DFT results

According to r2SCAN meta-GGA, ScCrPoO6 (space group P-31c) has a mean Bader charge (Sc) of 2.18 e, a mean Bader charge (Cr) of 1.97 e, a mean Bader charge (Po) of 2.81 e and a mean Bader charge (O) of -1.16 e. According to r2SCAN meta-GGA, Mg3Zn2Ga (space group No. 65) has a mean Bader charge (Mg) of 1.54 e, a mean Bader charge (Zn) of -1.47 e and a mean Bader charge (Ga) of -1.69 e. At the r2SCAN meta-GGA level, La5Ru3 (space group No. 2) shows a mean Bader charge (La) of 0.99 e and a mean Bader charge (Ru) of -1.65 e. At the r2SCAN meta-GGA level, ScPd6Pt (space group No. 123) shows a mean Bader charge (Sc) of 1.67 e, a mean Bader charge (Pd) of -0.23 e and a mean Bader charge (Pt) of -0.28 e. According to r2SCAN meta-GGA, Ca2NiSn8 (space group No. 123) has a mean Bader charge (Ca) of 1.33 e, a mean Bader charge (Ni) of -0.35 e and a mean Bader charge (Sn) of -0.29 e. According to r2SCAN meta-GGA, Hf4ZrMo (space group No. 12) has a mean Bader charge (Hf) of 0.32 e, a mean Bader charge (Zr) of 0.41 e and a mean Bader charge (Mo) of -1.69 e. At the r2SCAN meta-GGA level, LiRh2Be2 (space group No. 127) shows a mean Bader charge (Li) of 0.84 e, a mean Bader charge (Rh) of -1.92 e and a mean Bader charge (Be) of 1.50 e. According to r2SCAN+rVV10, C3BiH9 (space group No. 2) has a mean Bader charge (C) of -0.38 e, a mean Bader charge (Bi) of 0.98 e and a mean Bader charge (H) of 0.02 e.